When LaTa2Al4 [I4/mmm] is calculated with r²SCAN, the reflection dip wavelength λ<sub>dip</sub> is 600 nm and the reflectivity at the dip is 48 %.